Computed values

Compound & Space group & Case & Method & Result \\
\hline
potassium lutetium sulfide (KLuS2) & R-3m, No. 166 & evaluated at temperature T = 300 K & r2SCAN & lattice thermal conductivity 5.0 W/(m K); isotopically pure lattice thermal conductivity 5.0 W/(m K); lattice thermal conductivity in 100 nm grains 3.4 W/(m K); lattice thermal diffusivity 3.2 mm²/s; isochoric heat capacity 1.57 MJ/(m³ K); heat capacity weighted anharmonic linewidth percent of frequency 1.7 \\
beta-Li2SO4 & P21/c & - & r2SCAN & rms displacement at 298 K (Li, a) 0.118 Å; rms displacement at 298 K (Li, b) 0.123 Å; rms displacement at 298 K (Li, c) 0.127 Å; rms displacement at 298 K (S, a) 0.094 Å; rms displacement at 298 K (S, b) 0.091 Å; rms displacement at 298 K (S, c) 0.094 Å \\
antiperovskite AlLa3N & - & - & r2SCAN & electron phonon coupling lambda 0.36; three lowest branches share of lambda 20 %; superconducting temperature 0.11 K; superconducting temperature anisotropic 0.14 K; superconducting temperature by McMillan's formula 0.13 K; superconducting temperature by Allen and Dynes formula 0.13 K \\
wurtz-stannite HgCu2SiS4 & - & - & r2SCAN & band gap's slope at 300 K (by vibrations at a fixed lattice) -0.12 meV/K; band gap's zero point shift (by vibrations at a fixed lattice) -61 meV; band gap's shift at 300 K (by vibrations at a fixed lattice) -79 meV \\